DFT results

1. HfTi₂Zn₂Al₂ (space group C2/m): SevenNet-0 (machine-learned potential) speed of sound (shear waves, polycrystal) 1.887 km s⁻¹, Debye characteristic temperature from elastic data 250.0 K